First-principles data

rev-vdW-DF2 run on CCHCHCCHCHCH2CO_ads on rhodium (211) finished: shortest bond from adsorbate C to surface Rh = 1.97 Å, shortest bond from adsorbate O to surface Rh = 2.06 Å, longest C-C bond length within the adsorbate = 1.51 Å, C-O bond length within the adsorbate = 1.30 Å